| Formula | Symmetry | Case | Method | Average volume per atom [Å3/atom] |
|---|---|---|---|---|
| SnSi<sub>5</sub> | I-4m2 | under 4.5 GPa | WC | 21.3 |